{"compound": "low quartz (SiO2)", "system": "substitutional Ge on the Si site adjacent to substitutional As on the Si site, charge -1, atom: O with 1 Ge at 1.72 Å and 1 As at 1.82 Å, 1.7 Å from the defect", "method": "r²SCAN", "ground-state Bader charge of O [e]": -1.21, "Bader charge difference Δq of O (defective minus pristine crystal) [e]": 0.42}